Crystal & System & Theory & Remark & Nearest-neighbour Br–Te distance, charge state +1 [angstrom] & Br displacement from the ideal lattice site, charge state +1 [angstrom] & Nearest-neighbour Br–Te distance, charge state -1 [angstrom] & Br displacement from the ideal lattice site, charge state -1 [angstrom] & Nearest-neighbour Br–Te distance, charge state -3 [angstrom] & Br displacement from the ideal lattice site, charge state -3 [angstrom] \\
\hline
paratellurite (TeO₂) & Br_{O} & DD-RSH-CAM & this charge state isn't settled & 2.56 & 0.35 & 2.59 & 0.26 & 2.78 & 0.48 \\